DFT results

Compound & System & Theory & Remark & Length of the H-Co bond created by the reaction, measured in the product [Å] \\
\hline
wurtzite CoO(0001) with 5.7 bridging OH per nm² (a model of native cobalt oxide) & reaction C6H6N* + H2 → aniline + H* at a full inhibitor layer of aniline (bound by aniline + OH* → C6H6N* + H2O; 3.6 per nm²), 1.40 nm² periodic slab model & r2SCAN+rVV10 & the reference surface relaxed to a lower form; the surface rearranged as it relaxed & 1.78 \\